K2Sm2IrO7 (R-3c) by DFT-HSE06 (remark: 4f levels left out) -> calculated smallest direct gap 2.01 eV
Li3GaN2 (Ia-3, #206) by DFT-HSE06 -> calculated smallest direct gap 3.76 eV, calculated band gap with SOC 3.76 eV; vs expt.: optical gap = 4.15 eV (Li3AlN2 type, 298 K, optical absorbance and photoacoustic), band gap = 4.15 eV (cubic)